Simulation summary

Calculations on Sr on Al's site in wurtzite AlN (P63mc) (charge +1, spin 1, about Cs symmetry, nucleus: N with 3 Al at 1.90 to 1.94 Å and 1 Sr at 2.30 Å, with the most spin, mean of 2 alike) with r²SCAN on HSE06 geometries (remark: in a test radical the isotropic part was over 25% off the all-electron value) yield a ¹⁴N isotropic hyperfine coupling constant of 21.9 MHz and a nitrogen-14 anisotropic hyperfine parameter (A∥ − a)/2 of 17.1 MHz.